First-principles data

According to r2SCAN, an O atom (bonded to 1 In, 1 Ga and 2 Zn; 2.54 Å from the defect) at an O vacancy holding one H (charge -1; as H on metal; the missing O was bonded to 1 Ga and 3 Zn; nearest metals Ga at 1.6 Å, Zn at 1.6 Å, Ga at 2.0 Å, Ga at 3.2 Å and Ga at 3.3 Å) in amorphous mixed oxide of indium, gallium and zinc in the atomic proportions 1:3:2 (remark: such values missed their lab check; a learned potential made the glass; it may ionize in a larger cell; metals trap two of the electrons, and in HSE06 such forms are almost never as stable as charge +1; the sign means little, as η is near 1) has a NQCC C_Q for ¹⁷O of -3.29 MHz and an asymmetry parameter η of the electric field gradient tensor of 0.99.

At the HSE06 on r²SCAN geometries level, an O atom (bonded to 1 In, 1 Ga and 2 Zn; 3.56 Å from the defect) at interstitial H (charge +1; as a hydroxyl; nearest metals Zn at 2.5 Å, In at 2.7 Å, In at 2.7 Å, In at 2.7 Å and Zn at 2.9 Å) in amorphous mixed oxide of indium, gallium and zinc in the atomic proportions 2:1:3 (remark: such values missed their lab check; a learned potential made the glass; includes a lasting rearrangement of the glass) shows a NQCC C_Q for ¹⁷O of -3.06 MHz.

According to HSE06 on r²SCAN geometries, an O atom (bonded to 4 In; 2.71 Å from the defect) at interstitial H (charge -1; as H on metal; nearest metals Zn at 1.7 Å, Zn at 1.8 Å, In at 2.6 Å, In at 2.9 Å and Ga at 3.0 Å) in amorphous mixed oxide of indium, gallium and zinc in the atomic proportions 5:1:6 (remark: such values missed their lab check; a learned potential made the glass; usually not the lowest form at this charge) has a NQCC C_Q for ¹⁷O of 3.80 MHz.

According to HSE06 on r²SCAN geometries, an O atom (bonded to 3 Ga at 1.83 to 2.02 Å) in amorphous In-Ga-O with In:Ga = 1:2 (sample 1, generated by quenching, no defect introduced) (remark: such values missed their lab check; a learned potential made the glass) has a NQCC C_Q for ¹⁷O of 5.34 MHz.

According to HSE06 on r²SCAN geometries, an O atom (bonded to 1 Ga and 2 Zn; 3.06 Å from the defect) at an O vacancy (charge 0; the missing O was bonded to 3 In; nearest metals In at 1.9 Å, In at 2.0 Å, In at 2.1 Å, Zn at 2.9 Å and Ga at 3.4 Å) in InGaZnO4 (amorphous, quench rate = 3 K/ps) (remark: such values missed their lab check; a learned potential made the glass) has a NQCC C_Q for ¹⁷O of 5.39 MHz.

At the LAK on r²SCAN geometries level, an O atom (of a hydroxyl; neighbours Zn at 1.98 Å (which has 4 O), Zn at 2.05 Å (4 O), Zn at 2.06 Å (4 O); H at 0.989 Å; 0.99 Å from the defect) at interstitial H (charge +1; as a hydroxyl; nearest metals Zn at 2.3 Å, Zn at 2.4 Å, Zn at 2.8 Å, In at 2.9 Å and Zn at 2.9 Å) in amorphous mixed oxide of indium, gallium and zinc in the atomic proportions 4:2:3 (remark: such values missed their lab check; a learned potential made the glass) shows a NQCC C_Q for ¹⁷O of -5.52 MHz and an asymmetry parameter η of the electric field gradient tensor of 0.61.

At the r2SCAN level, an O atom (bonded to 3 In and 1 Ga at 1.89 to 2.37 Å) in amorphous mixed oxide of indium, gallium and zinc in the atomic proportions 3:1:2 (sample 7, generated by quenching, no defect introduced) (remark: such values missed their lab check; a learned potential made the glass) shows a NQCC C_Q for ¹⁷O of 4.64 MHz and an asymmetry parameter η of the electric field gradient tensor of 0.11.

At the r2SCAN level, an O atom (bonded to 2 In, 1 Ga and 1 Zn; 3.01 Å from the defect) at an O vacancy holding one H (charge -1; as H on metal; the missing O was bonded to 1 Ga and 2 Zn; nearest metals Zn at 1.6 Å, Ga at 1.6 Å, Zn at 2.2 Å, Zn at 2.6 Å and In at 3.3 Å) in amorphous mixed oxide of indium, gallium and zinc in the atomic proportions 2:1:1 (remark: such values missed their lab check; a learned potential made the glass; the structure isn't a minimum in HSE06; it may ionize in a larger cell; metals trap two of the electrons, and in HSE06 such forms are almost never as stable as charge +1) shows a NQCC C_Q for ¹⁷O of 2.75 MHz and an asymmetry parameter η of the electric field gradient tensor of 0.60.

At the HSE06 on r²SCAN geometries level, an O atom (bonded to 2 In and 1 Ga; 2.89 Å from the defect) at an O vacancy holding one H (charge +1; as H on metal; the missing O was bonded to 3 In; nearest metals In at 2.0 Å, In at 2.2 Å, In at 2.5 Å, Ga at 3.4 Å and In at 3.4 Å) in amorphous In-Ga-O with In:Ga = 1:1 (remark: such values missed their lab check; a learned potential made the glass) shows a NQCC C_Q for ¹⁷O of 4.68 MHz.

According to LAK on r²SCAN geometries, an O atom (neighbours Ga at 1.82 Å (which has 4 O), Ga at 1.87 Å (4 O), Zn at 2.01 Å (4 O); 2.41 Å from the defect) at interstitial H (charge -1; as H on metal; nearest metals Ga at 1.7 Å, Zn at 1.8 Å, Ga at 2.2 Å, Ga at 2.6 Å and In at 3.5 Å) in amorphous In-Ga-Zn oxide (In:Ga:Zn = 1:3:6) (remark: such values missed their lab check; a learned potential made the glass; usually not the lowest form at this charge) has a NQCC C_Q for ¹⁷O of 4.76 MHz and an asymmetry parameter η of the electric field gradient tensor of 0.19.

According to HSE06 on r²SCAN geometries, an O atom (of a hydroxyl; neighbours Ga at 1.89 Å (which has 4 O), Ga at 1.89 Å (4 O); H at 1.048 Å; 1.05 Å from the defect) at interstitial H (charge +1; as a hydroxyl; nearest metals Ga at 2.2 Å, Ga at 2.3 Å, Ga at 2.6 Å, Ga at 2.8 Å and Ga at 3.4 Å) in amorphous Ga-Zn-O with Ga:Zn = 2:1 (remark: such values missed their lab check; a learned potential made the glass) has a NQCC C_Q for ¹⁷O of 6.58 MHz and an asymmetry parameter η of the electric field gradient tensor of 0.23.

According to r2SCAN, an O atom (bonded to 3 Ga at 1.83 to 1.92 Å) in amorphous Ga-Zn-O with Ga:Zn = 5:1 (sample 1, generated by quenching, no defect introduced) (remark: such values missed their lab check; a learned potential made the glass) has a NQCC C_Q for ¹⁷O of 5.94 MHz and an asymmetry parameter η of the electric field gradient tensor of 0.37.